Calculated properties

Q: What does r2SCAN+rVV10 give for hessite (Ag2Te)?
A: The E_form is -0.08 eV/atom.
Experiment gives it a formation enthalpy of -37.24 kJ/mol.

Task: estimate the HSEsol result for Ba2TiGe2O8 in Cmm2.
Answer: E_form -2.64 eV/atom